{"formula": "Si(100)-(2×1)-H phase with all dimers doubly occupied as H–Si–Si–H", "case": "band of the C-C stretch of CH3 bonded to C (mixed with the C-C stretch of CH bonded to two C; the higher in wavenumber of 2 such; 2 modes per cell) at the reacting site after the step Si-H* + Ir(acac)3 → Si-Ir(acac)2* + Hacac, 1.2 nm² surface cell", "xc": "rev-vdW-DF2", "remark": "the product may have lower forms", "ω_harm (intensity-weighted mean) [cm-1]": 1261}
{"formula": "amorphous HfO2 on monolayer WS2", "case": "O atom (bonded to 3 Hf at 1.99 to 2.12 Å; 3.9 Å from the defect's centre; 3.3 Å into the amorphous HfO2 from the interface) at an O vacancy (charge +2; 2.1 Å into the amorphous HfO2 from the interface) in a stack", "xc": "HSE06 ΔSCF on HSE06+D3(BJ) geometries", "remark": "atoms' shifts narrowly missed their lab check; one small model of the interface; includes a wider rearrangement of the stack", "ΔBE(O 1s) vs. the interior mean of defect-free amorphous HfO₂ [eV]": 0.85}
{"formula": "W(110) (clean surface)", "case": "C atom (in C11H10Co2O5; bonded to O and Co, and to 4 W of the surface) of the adsorbed product of the step CCTBA → CO* + C11H10Co2O5* (CCTBA dissociates at its Co-C bond), adsorbate coverage of 0.88 per nm²", "xc": "r²SCAN+rVV10", "remark": "the product may have lower forms", "interatomic distance between bonded C and O atoms [Å]": 1.36, "interatomic distance between bonded C and Co atoms [Å]": 1.93, "shortest adsorbate–surface C–W distance [Å]": 2.05, "d_max(C–W) to the surface [Å]": 2.66, "height h above the top non-H atom of the adsorbate-free slab [Å]": 1.4}
{"formula": "beta-Si₃N₄", "case": "defect pair of the H interstitial and Al substituting for Si (Hᵢ–Al_Si), μ_tot(q = 0) = 0 μB, μ_tot(q = -1) = 1 μB, q = -1 in a metastable atomic configuration", "xc": "DD-r²SCAN", "remark": "one charge is never the lowest (negative U)", "configuration-coordinate difference ΔQ between the q = 0 and q = -1 equilibrium geometries [amu^½ Å]": 2.05, "ΔR_max between charge states 0 and -1 [Å]": 0.19}
{"formula": "the gas-phase protolysis MoO2I2 + (CH3)3CNH2 → MoO2((CH3)3CNH)I + HI", "xc": "ωB97X-D3(BJ)", "entropy change of the reaction at 298 K and 1 bar [J/(mol K)]": -23.7, "reaction zero-point energy change ΔE_ZPE [kJ/mol]": -13.8}
{"formula": "a parallel bilayer of CdCl2 on HfSe2 in AbC AbC stacking", "case": "sites lettered from the bottom, anions in capitals, strained to a common lattice", "xc": "LDA", "remark": "not checked against measurements", "calculated energy band gap [eV]": 0.37}
{"formula": "the gas-phase ligand exchange ZrCl4 + BBr3 → ZrBrCl3 + BBr2Cl", "xc": "CCSD(T)//ωB97X-D3(BJ)", "remark": "not checked against measurements", "enthalpy change from reactants to products at 298 K [kJ/mol]": -10.1}
{"formula": "IrSi", "sg": "No. 62", "case": "MnP prototype, b < a < c setting, [010] tensile loading, other stresses relaxed to zero", "xc": "r²SCAN", "remark": "past the first instability in r2SCAN", "interatomic distance of the most elongated Ir-Si neighbor pair at 17.5% strain in tension [Å]": 2.676, "interatomic distance of the most elongated Ir-Si neighbor pair at 20% strain in tension [Å]": 2.702, "interatomic distance of the most elongated Ir-Si neighbor pair at 22.5% strain in tension [Å]": 2.730, "interatomic distance of the most elongated Ir-Si neighbor pair at 25% strain in tension [Å]": 2.761, "interatomic distance of the most elongated Ir-Si neighbor pair at 26.1% strain in tension [Å]": 2.778, "interatomic distance of the most elongated Ir-Si neighbor pair at 27.5% strain in tension [Å]": 2.801}
{"formula": "amorphous Ga-Zn-O with Ga:Zn = 2:1", "case": "O atom (neighbours Ga at 1.87 Å (which has 4 O), Zn at 2.02 Å (3 O), Zn at 2.10 Å (4 O), Ga at 2.31 Å (4 O); 2.75 Å from the defect) at an O vacancy holding one H (charge 0; as H on metal; the missing O was bonded to 2 Ga and 1 Zn; nearest metals Zn at 1.7 Å, Ga at 1.8 Å, Ga at 2.2 Å, Zn at 3.8 Å and Zn at 3.8 Å)", "xc": "LAK on r²SCAN geometries", "remark": "not checked against measurements; a learned potential made the glass; the structure isn't a minimum in HSE06; it may ionize in a larger cell; this form is never the stable one in HSE06", "isotropic ¹⁷O hyperfine constant a_iso [MHz]": -113, "¹⁷O HFC tensor principal value of least magnitude [MHz]": -105, "¹⁷O HFC tensor principal value of intermediate magnitude [MHz]": -106, "largest-magnitude principal component of the oxygen-17 hyperfine interaction [MHz]": -129}
{"formula": "vacancy-compensated Mg-doped zinc-blende AlN (12.5% of cation sites substituted, 4.17% of N sites vacant)", "case": "no applied stress, one SQS realization with cell contents Al₄₂Mg₆N₄₆", "xc": "PBEsol", "remark": "not checked against measurements", "a-axis length [Å]": 4.432}
{"formula": "zinc-blende Si₀.₅Ge₀.₅", "sg": "No. 216", "case": "Re substituting for Si (ReSi), an ordered alloy, charge 0, spin 1/2, about D2d symmetry, nucleus: Si with 4 Ge at 2.40 to 2.41 Å, 3.94 Å from the atom with the most spin, mean of 4 alike", "xc": "HSE06", "remark": "the isotropic part lacks core polarization", "Si-29 contact hyperfine constant [MHz]": 6.54, "axial component b of the ²⁹Si hyperfine tensor (A∥ = a + 2b) [MHz]": 0.43}
{"formula": "rhombohedral LaAlO₃", "case": "Ca substituting for La (CaLa), charge -1, atom: O with 2 Al at 1.89 Å, 1 Ca at 2.50 Å and 3 La at 2.65 to 2.86 Å, 2.5 Å from the defect", "xc": "HSE06 ΔSCF on r²SCAN geometries", "remark": "such values missed their lab check", "O 1s core-level shift (CLS) referenced to the ideal bulk crystal [eV]": -0.23}